First-principles data

diamond cubic Si (space group No. 227), Zn_Si–Coᵢ pair, charge 0, spin 1/2, about Cs symmetry, nucleus: Si with 4 Si at 2.33 to 2.39 Å and 1 Co at 2.46 Å, 2.46 Å from the atom with the most spin / PBEsol on HSE06 geometries (remark: the ground state is unsure; may be spin-contaminated; the isotropic part lacks core polarization) / isotropic ²⁹Si hyperfine coupling a -5.05 MHz / axial ²⁹Si hyperfine coupling b (A∥ = a + 2b) 2.13 MHz
3C-SiC (space group No. 216), Pt_Si center, 3C polytype, charge +1, spin 1/2, about C1 symmetry, nucleus: Si with 4 C at 1.86 to 1.88 Å, 3.12 Å from the atom with the most spin / DD-PBE0 on HSE06 geometries (remark: the isotropic part lacks core polarization) / isotropic ²⁹Si hyperfine coupling a 10.3 MHz / axial ²⁹Si hyperfine coupling b (A∥ = a + 2b) 0.30 MHz
low quartz (SiO₂), S_O–Naᵢ pair, charge 0, spin 1/2, about C1 symmetry, nucleus: Si with 4 O at 1.59 to 1.62 Å, 3.14 Å from the atom with the most spin / PBEsol on HSE06 geometries (remark: the isotropic part lacks core polarization) / isotropic ²⁹Si hyperfine coupling a -52.8 MHz / axial ²⁹Si hyperfine coupling b (A∥ = a + 2b) -2.73 MHz